compound & case & method & remark & maximum possible log10 k∞ at 200 °C, k∞ in s⁻¹ & maximum possible log10 k∞ at 300 °C, k∞ in s⁻¹ & maximum possible log10 k∞ at 400 °C, k∞ in s⁻¹ \\
\hline
gas-phase reaction Rh(MeCp)(chd) → Rh(chd) + MeCp & chd: 1,3-cyclohexadiene & a collision-limit estimate on PBE0-D3(BJ) & not checked against measurements; a structure keeps a stray imaginary mode & -26.3 & -18.0 & -12.2 \\